First-principles data

1. HfZrTi$_{2}$O$_{8}$ (hafnium zirconium titanium oxide) (I-4, no. 82), V$_\text{O}^{0}$ defect (site 2 of 2), supercell size: 24 atoms, reference: pure elements: DFT (PBEsol) (remark: doubtful: it includes the strain energy of another functional's geometry) energy of formation 5.95 eV
2. TiSiC$_{2}$ (P3m1, no. 156), V$_\text{C}^{0}$ defect (next to 3 Si and 1 Ti), -1.5% biaxial strain in the (0001) plane of the ordered structure, 32-atom supercell, referenced to the pure elements: DFT (PBEsol) energy of formation 1.82 eV
3. TaNbO5 (Pm), neutral O vacancy (next to 1 Nb and 1 Ta), under +2.4% of biaxial strain in the (001) plane (on the ordered crystal's own axes), 28-atom cell, from the pure elements: DFT (PBE) energy of formation 5.48 eV
4. 6R-TaS$_{2}$ (R3m, no. 160), V$_\text{S}^{0}$ defect (site 1 of 4), Ta-rich environment, 24 atoms per supercell: vdW-DF (remark: doubtful: it includes the strain energy of another functional's geometry) energy of formation 1.61 eV
5. SiGe$_{5}$N$_{8}$ (Pm, no. 6), V$_\text{Ge}^{0}$ defect (site 4 of 5), supercell size: 42 atoms, reference: pure elements: DFT (PBE) energy of formation 8.72 eV
6. TaMoSe$_{2}$Te$_{2}$ (P3m1, no. 156), V$_\text{Se}^{0}$ defect (next to 3 Mo), supercell size: 24 atoms, reference: pure elements: r2SCAN+rVV10 energy of formation 3.56 eV
7. rutile MgF2 (P42/mnm), neutral F vacancy, under +1.5% of biaxial strain in the (001) plane, 24-atom cell, Mg-rich: PET-OMat-S+D3(BJ) (machine-learned potential) energy of formation 1.68 eV
8. TaMoSe$_{4}$ (tantalum molybdenum selenide) (P-6m2, no. 187), V$_\text{Mo}^{0}$ defect, referenced to the elemental phases, 24 atoms per supercell, biaxial ε$_{∥}$ = -0.75% in (0001): PBE+D3(BJ) energy of formation 5.27 eV
9. NiAl7 (C2/m), neutral N interstitial, 32-atom cell, from the pure elements: DFT (r2SCAN) (remark: doubtful: it includes the strain energy of another functional's geometry) energy of formation -0.28 eV
10. Ga$_{3}$AlP$_{3}$As (R3m, no. 160), V$_\text{P}^{0}$ defect (site 2 of 3), supercell size: 32 atoms, reference: pure elements: PBE+D3(BJ) (remark: doubtful: it includes the strain energy of another functional's geometry) energy of formation 3.23 eV
11. Cs2AgYBr6 (Fm-3m), neutral Cs interstitial, 30-atom cell, from the pure elements: r2SCAN+rVV10 (remark: doubtful: it includes the strain energy of another functional's geometry) energy of formation 1.94 eV
12. Sn3GeO8 (Immm), neutral O vacancy (site 3 of 3), 24-atom cell, from the pure elements: DFT (PBE) energy of formation 3.70 eV
13. TaWC (tantalum tungsten carbide) (P3m1, no. 156), Ta$_\text{W}^{0}$ defect, supercell size: 27 atoms, reference: pure elements: r2SCAN+SOC (remark: doubtful: it includes the strain energy of another functional's geometry) energy of formation -1.04 eV
14. GaAlNAs (R3m, no. 160), V$_\text{Ga}^{0}$ defect, supercell size: 28 atoms, reference: pure elements: DFT (PBEsol) energy of formation 1.11 eV
15. Ta$_{2}$Nb$_{4}$AsP$_{5}$ (Cm, no. 8), V$_\text{P}^{0}$ defect (site 2 of 5), supercell size: 36 atoms, reference: pure elements: DFT (PBE) (remark: doubtful: it includes the strain energy of another functional's geometry) energy of formation 4.14 eV
16. Sn$_{3}$Ge$_{2}$SiN$_{8}$ (Pm, no. 6), Sn$_\text{i}^{0}$ defect, supercell size: 28 atoms, reference: pure elements: DFT (PBEsol) energy of formation 2.16 eV
17. In$_{4}$Sb$_{3}$As (P-43m, no. 215), V$_\text{In}^{0}$ defect, supercell size: 32 atoms, reference: pure elements: SevenNet-l3i5 (machine-learned potential) energy of formation 1.08 eV
18. NbP2 (C2/m), neutral B interstitial, 36-atom cell, P-rich: SevenNet-l3i5 (machine-learned potential) energy of formation 0.84 eV
19. La$_{2}$I$_{3}$Br$_{3}$ (P3, no. 143), O$_\text{i}^{0}$ defect, supercell size: 24 atoms, reference: pure elements: DFT (PBEsol) energy of formation -0.94 eV
20. Ge$_{2}$SiN$_{4}$ (Imma, no. 74), V$_\text{Ge}^{0}$ defect (4-fold site), supercell size: 28 atoms, reference: pure elements: PET-OMat-S (machine-learned potential) (remark: doubtful: the cell, or its vacuum, may be too small for this result) energy of formation 7.01 eV
21. Hf3Zr2Se10 (P-3m1), neutral Zr vacancy, 45-atom cell, from the pure elements: PBE+D3(BJ) energy of formation 7.45 eV
22. ferroelectric LiNbO$_{3}$, O$_\text{i}^{0}$ defect, supercell size: 40 atoms, reference: pure elements: DFT (PBE) energy of formation 1.70 eV
23. Zn6S2Se3Te (P3m1), neutral Se-on-S antisite (site 2 of 2), 36-atom cell, from the pure elements: DFT (PBEsol) energy of formation 0.21 eV
24. rutile TiO2 (P42/mnm), neutral Li interstitial, 24-atom cell, Ti-rich: DFT (PBEsol) energy of formation -1.20 eV
25. Ti7NiSi8 (Cm), neutral Ti vacancy (site 4 of 5), 32-atom cell, from the pure elements: LAK (remark: doubtful: it includes the strain energy of another functional's geometry) energy of formation 3.29 eV
26. In$_{3}$P$_{2}$As (P3m1, no. 156), V$_\text{As}^{0}$ defect, supercell size: 24 atoms, reference: pure elements: PET-OMat-S (machine-learned potential) energy of formation 2.08 eV
27. Hf$_{4}$ZrC$_{5}$ (hafnium zirconium carbide) (R-3m, no. 166), V$_\text{C}^{0}$ defect (site 3 of 3), supercell size: 30 atoms, reference: pure elements: DFT (PBEsol) energy of formation 1.15 eV
28. Sc$_{3}$InGaN$_{5}$ (scandium indium gallium nitride) (Cm, no. 8), V$_\text{N}^{0}$ defect (next to 1 Ga and 5 Sc), supercell size: 30 atoms, reference: pure elements: MACE-MPA-0 (machine-learned potential) energy of formation 3.05 eV
29. Nb3SnS8 (Imm2), neutral S vacancy (site 3 of 4), 24-atom cell, from the pure elements: PET-OMAD-S (machine-learned potential) (remark: doubtful: it includes the strain energy of another functional's geometry) energy of formation 2.59 eV
30. TaC (tantalum carbide) (I4/mmm, no. 139), V$_\text{Ta}^{0}$ defect, C-rich chemical potentials, 32 atoms per supercell, biaxial ε$_{∥}$ = -1.6% in (001): DFT (PBE) energy of formation 2.51 eV
31. HfTiSi$_{4}$ (hafnium titanium silicide) (F222, no. 22), V$_\text{Ti}^{0}$ defect, supercell size: 36 atoms, reference: pure elements: DFT (PBEsol) energy of formation 4.35 eV
32. SiGe (P3m1), neutral Ge vacancy (site 1 of 4), 32-atom cell, Ge-rich: DFT (PBEsol) energy of formation 2.43 eV